Calculated properties

With mBJ, we obtain for Ti5SiN8 in F-43m, no. 216 ((001) biaxial strain, ε = -2%) an orientationally averaged effective hole mass (harmonic average) of 0.806 m0.
With GGA-PBEsol, we obtain for In3PAsSb in Cm, no. 8 (+3% uniaxial strain parallel to [100]) a volume per atom of 29.4 Å^3/atom.
Calculations on InAl2Sb3 in P3m1, no. 156 with r2SCAN meta-GGA yield a K0 of 52 GPa.
Calculations on TaN (tantalum(III) nitride) in P6_3/mmc, no. 194 with PET-OMat-S (machine-learned potential) (remark: without LO-TO splitting) yield a highest Γ-point phonon frequency of 501 cm-1.